Computed values

formula, space group, theory, result
MnCs₂F₄, "I4/mmm, tetragonal", r2SCANh, largest atomic magnetic moment 4.22 Bohr magnetons; spontaneous magnetization 0.00 T; energy by which FM order is favored over the best competing order -22 meV per magnetic atom
SnPb₂C₁₂F₆, "P1, triclinic", r2SCAN+rVV10, shear modulus of elasticity 55 GPa; Young's modulus 136 GPa